First-principles data

r2SCAN meta-GGA gives Sr2Cu3ZnSb4 (P-4m2, no. 115) a bare plasma frequency ω_pl of 4.64 eV, a Fermi velocity v_F (rms) of 11.1 ×10⁵ m/s, a ρλ of 28.7 ×10⁻¹⁶ Ω m², a smallest principal plasma frequency of 0.71 eV, a maximum Drude plasma frequency of 5.66 eV and a resistivity × MFP along the best axis of 19.5 ×10⁻¹⁶ Ω m².